Calculated properties

- Zn2SiS4 in I-42d: DFT (PBEsol) ΔHf -0.66 eV per atom
- C14H4Se12 in P-1: HSE06+D3(BJ) (remark: doubtful: it includes the strain energy of another functional's geometry) ΔHf 0.50 eV per atom
- Pb6SnSSe6 in R3m: DFT (PBEsol) ΔHf -0.53 eV per atom
- YSc3Ru6Ni2 in R3m: SOGGA11 ΔHf -0.42 eV per atom